Compound & Case & Theory & FWHM at 300 K of the luminescence from electron capture by a centre of charge -1 [eV] \\
\hline
α-silicon nitride & Ca$_\text{Si}$ center, 6c site (0.08, 0.51, 0) & r2SCAN with HSE06 band edges & 0.68 \\